First-principles data

ZnGa2SnN4 in Pc; hybrid DFT (HSE06); net moment 0.0 μB per atom
Tc₃N₂ in R3̄m; DFT (r2SCAN); density 10.17 g/cm³; energy above competing phases 58 meV/atom; cohesive energy 5.80 eV/atom; states at Fermi level 0.49 per eV per atom
BaMgHgSb₂ in Pnma, temperature: 600, bands: hse06, carriers: holes, doping: 19; AMSET without the carriers' screening of phonons (r2SCAN's bands fitted to HSE06's, with spin-orbit coupling); Seebeck coefficient with 10¹⁹ holes per cm³ at 600 K by AMSET 328 μV/K; peak power factor with holes at 600 K by AMSET 7.0 μW/(cm K²); peak power factor with holes at 600 K by AMSET along the best axis 12.4 μW/(cm K²); ratio of the best axis's peak power factor with holes at 600 K by AMSET to the worst axis's at that doping 6.9; peak figure of merit with holes at 600 K for an assumed lattice 0.28
Cu₄Ga₃ in R3m; DFT (r2SCAN); shear modulus 21 GPa; Young's modulus 59.5 GPa
Cs₃AsTe₃(110) surface in P2₁3; r2SCAN+rVV10; surface energy 0.2 J/m²
MgAl₄Te₇(001) surface in P2₁; DFT (r2SCAN); surface energy 0.2 J/m²
HfZrRuPtSb₂ in Pmm2; DFT (r2SCAN); bulk modulus 152 GPa
ordered Rb₀.₅Na₀.₅AlTe₂ in C2/c; r2SCAN+rVV10; energy of formation -0.9 eV per atom
ordered Ge₀.₇₅Si₀.₂₅O₂ in Immm; DD-RSH-CAM with spin-orbit coupling; calculated band gap 6.0 eV
LiTi₅N₆ in C2/m, spin-orbit: if heavy; DFT (r2SCAN); resistivity at 300 K of a square wire 8 nm wide in r2SCAN, with any correction for spin-orbit coupling 33.6 μΩ cm
gamma-SeO2 in Pmc21; r2SCAN+rVV10; shear modulus 17 GPa; Young's modulus 44 GPa
ScTi₃B₆C(0001) surface in R3m; DFT (r2SCAN); surface energy 3.6 J/m²
SrBi2O4 in R-3m; HSE06+D3; calculated least direct gap 3.66 eV; density 7.24 g/cm³; energy above competing phases 78 meV/atom [experiment: SrBi2O4 (C2/m): density = 7.392 g/cm³ (from XRD lattice parameters)]
ordered MgTe₀.₅Se₀.₅(112̄8) surface in P6₃/mmc; r2SCAN+rVV10; ionization potential 4.9 eV
YCuZnAs₂ in P3m1; HSEsol; net moment 0.0 μB per atom
Fe₃PdAs₈ in P2/m; DFT (r2SCAN); energy of formation -0.2 eV per atom